{"formula": "Ba3Au3Ag2", "sg": "Cmcm", "case": "(110) surface, 8.8 Å film", "xc": "GGA-PBEsol", "average DOS within approximately ±0.2 eV of the Fermi level [states/eV per atom]": 0.594}
{"formula": "LaAgZn2", "sg": "Fm-3m", "case": "(110) surface, 12.1 Å film", "xc": "r2SCAN meta-GGA", "average DOS within approximately ±0.2 eV of the Fermi level [states/eV per atom]": 0.536}
{"formula": "(100) Ti2ZnSn surface", "sg": "I4/mmm", "case": "thickness t = 8.0 Å", "xc": "HSE06 hybrid DFT", "average DOS within approximately ±0.2 eV of the Fermi level [states/eV per atom]": 0.585}
{"formula": "Co2Te2ClBr", "sg": "Pmm2", "case": "sheet, 1 layer", "xc": "rVV10", "average DOS within approximately ±0.2 eV of the Fermi level [states/eV per atom]": 0.470, "spin polarisation near the Fermi level [%]": -8.56, "maximum site-projected spin moment [μ_B]": 0.175}